Compound & Symmetry & Method & Remark & Bulk modulus divided by modulus of rigidity & Longitudinal acoustic velocity [km/s] & Transverse sound velocity [km/s] & Average elastic wave velocity v_m [km/s] & T_Debye [K] & Minimum lattice contribution to the thermal conductivity [W m⁻¹ K⁻¹] \\
\hline
Nb₂S & C2/m, No. 12 & DFT-r2SCAN & metallic, and in good metals electrons carry most of the heat & 2.27 & 5.69 & 3.00 & 3.35 & 384 & 0.96 \\
Mg₃V₄(PO₄)₆ & P-1, No. 2 & r2SCAN+U & - & 1.89 & 8.04 & 4.48 & 4.99 & 668 & 1.9 \\
Ag₂SnTe₃ & Cmc2₁, No. 36 & r2SCAN+rVV10 & - & 3.58 & 3.14 & 1.41 & 1.59 & 148 & 0.32 \\
SrPt₈P₂ & C2/m, No. 12 & DFT-r2SCAN & metallic, and in good metals electrons carry most of the heat & 3.29 & 4.12 & 1.92 & 2.16 & 253 & 0.69 \\